Simulation summary

Calculations on a sheet of BiSb3Se2Te3S with DFT-PBEsol yield an energy of mixing from BiSb3Se2Te4 and BiSb3Se2S4 as such sheets of 7.951 meV/atom.